O(2×2)/Ru(0001) surface with hcp-site O at 1/4 ML coverage, C atom (in C3H7ClSi; bonded to 3 H and C) of reacted Si(nPr)Cl3 (split into C3H7ClSi (on O and Ru) and 2 × Cl (on Ru)), surface coverage 0.99 nm⁻²; r2SCAN ΔSCF on r2SCAN+rVV10 geometries (remark: not checked against measurements; other products may be lower); initial-state part of the C 1s shift (relative to C bonded to 3 H and C in gaseous Si(nPr)Cl3, after adding the adsorbate-free surface's work function): 0.10 eV
bare TiN (100) substrate, C atom (bonded to 3 H and C; one of 2 alike) of intact adsorbed 3-hexyne, surface coverage 0.86 nm⁻²; r2SCAN ΔSCF on r2SCAN+rVV10 geometries (remark: not checked against measurements; a bond of the surface opens); initial-state part of the C 1s shift (relative to C bonded to 3 H and C in gaseous hexyne, after adding the adsorbate-free surface's work function): -0.21 eV